First-principles data

SiC (space group P6<sub>3</sub>mc), scandium on the silicon sublattice at the Si core of a basal 30° Shockley partial, 4H polytype, Burgers vector 1/3⟨1-100⟩, line along ⟨11-20⟩, glide plane (0001), core structure: glide set, with its core atoms paired along the line, one defect per 12.3 Å of line by r²SCAN (remark: this method missed its lab check in Si) => defect–dislocation binding energy at E<sub>F</sub> = E<sub>V</sub> + 0.44 eV, positive for attraction 2.14 eV, defect–dislocation binding energy at E<sub>F</sub> = E<sub>V</sub> + 2.44 eV, positive for attraction 1.03 eV
Si (space group Fd-3m), interstitial Zn at the Frank partial of vacancy type, Burgers vector 1/3⟨111⟩, line along ⟨110⟩, fault plane (111), core structure: 5/7 ring, with every atom fourfold, one defect per 15.4 Å of line by r²SCAN (remark: this method missed its lab check) => defect–dislocation binding energy at E<sub>F</sub> = E<sub>V</sub> + 0.15 eV, positive for attraction 1.19 eV, defect–dislocation binding energy at E<sub>F</sub> = E<sub>V</sub> + 0.54 eV, positive for attraction 1.44 eV
GaSb (space group F-43m), Zn on Ga's site at the Sb core of the 30° Shockley partial, Burgers vector 1/6⟨112⟩, line along ⟨110⟩, glide plane (111), core structure: glide set, with its core atoms paired along the line, one defect per 17.3 Å of line by r²SCAN (remark: this method missed its lab check in Si; includes the potential of a charged line, which depends on the cell) => defect–dislocation interaction energy at defect charge q = -1, with attraction counted as positive 0.26 eV
GaAs (space group F-43m), Zn interstitial at the As core of the perfect 60° dislocation, Burgers vector 1/2⟨110⟩, line along ⟨110⟩, glide plane (111), core structure: glide set, with a 5/7 ring and a single period, one defect per 16.0 Å of line by HSE06 on r²SCAN geometries (remark: the same calculation in r2SCAN missed its lab check in Si; the core shifts or is rebuilt, so it depends on the defects' spacing) => binding energy to the dislocation (positive = attractive) for a mid-gap Fermi level, charge state 0 at the core and +2 in the bulk 1.98 eV, defect–dislocation interaction energy at defect charge q = +2, with attraction counted as positive 1.69 eV, defect–dislocation interaction energy at defect charge q = 0, with attraction counted as positive 2.19 eV
Ta (space group Im-3m), Ta-site Sc at an edge dislocation with b ∥ ⟨100⟩, Burgers vector ⟨100⟩, line along ⟨011⟩, glide plane (011), one defect per 9.3 Å of line by RPBE on PBEsol geometries (remark: the same calculation in r2SCAN missed its lab check) => E<sub>b</sub> to the dislocation, positive if attractive 1.39 eV
InP (space group F-43m), Se_P at the In core of the 30° Shockley partial dislocation, Burgers vector 1/6⟨112⟩, line along ⟨110⟩, glide plane (111), core structure: glide set, with its core atoms paired along the line, one defect per 16.7 Å of line by HSE06 on r²SCAN geometries (remark: the same calculation in r2SCAN missed its lab check in Si; includes the potential of a charged line, which depends on the cell) => defect–dislocation binding energy at E<sub>F</sub> = E<sub>V</sub> + 0.83 eV, positive for attraction 0.29 eV, defect–dislocation binding energy at E<sub>F</sub> = E<sub>V</sub> + 1.33 eV, positive for attraction 0.29 eV
Ge (space group Fd-3m), C_i at the 90° Shockley partial, Burgers vector 1/6⟨112⟩, line along ⟨110⟩, glide plane (111), core structure: glide set, with the double-period reconstruction, one defect per 16.1 Å of line by dielectric-dependent r²SCAN hybrid on r²SCAN geometries (remark: the same calculation in r2SCAN missed its lab check in Si; the core shifts or is rebuilt, so it depends on the defects' spacing; an electronic state is unsure) => defect–dislocation interaction energy at defect charge q = 0, with attraction counted as positive 2.09 eV